Within r2SCAN+rVV10, the band of the Si-O stretch of OH bonded to Si (mixed with the motion of the slab's own bonds; 2 modes per cell) at the reacting site before the step O-HfI3* + H2S → O-HfI2(SH)* + HI (earlier: HfI4 binds at O-H and loses I as HI) on hydroxylated (101) face of α-cristobalite SiO2 with 4.9 OH nm⁻² present as single silanols (lateral cell size 1.6 nm²) (remark: such values missed their lab check in r2SCAN+rVV10) is found to have a mean harmonic wavenumber weighted by IR intensity of 975 cm⁻¹ and a harmonic vibrational frequency upon H-to-D isotopic substitution of 952 cm⁻¹.

The Y(Hf)-H(i) associate in HfO2 (space group Pca21) (charge -2, C1 symmetry, local vibrational mode: the 3rd highest of 3) was studied in RPBE at r2SCAN's lattice, where its vibrational wavenumber in the harmonic approximation using a cell with 96 sites and a single k point equals 1090 cm⁻¹.

Within rev-vdW-DF2, the band of the Si-O stretch of O bonded to Hf and Si (one mode per cell) at the reacting site after the step O-H* + Hf(NMe2)4 → O-Hf(NMe2)3* + HNMe2 on OH/NH-terminated β-Si3N4(0001) (6.0 OH nm⁻², 6.0 NH nm⁻²) (lateral cell size 1.5 nm²) (remark: such values missed their lab check in r2SCAN+rVV10; the product may have lower forms) is found to have a harmonic vibrational frequency of 972 cm⁻¹.

The band of the O-C stretch of CH bonded to two C and O (mixed with the C-C stretch of CH3 bonded to C; one mode per cell) at the reacting site before the step O-AlMe(OiPr)* + H2O → O-Al(OH)(OiPr)* + CH4 (earlier: AlMe2(OiPr) monomer binds at O-H and loses Me as CH4) on amorphous InGaZnO4 with 6.9 OH per nm² (1.2 nm² cell) was studied in r2SCAN+rVV10 (remark: such values missed their lab check in r2SCAN+rVV10; one small patch, and a learned potential made the glass), where its harmonic vibrational frequency equals 957 cm⁻¹.